DFT results

| formula | symmetry | method | remark | result |
|---|---|---|---|---|
| MnHfO3 | R-3 | vdW-DF-cx | doubtful | harmonic average of the effective mass of holes over crystal directions 4.125 m0 |
| La2RuAgC | P4/mmm | RPA@r2SCAN | - | heat of formation -0.23 eV atom⁻¹ |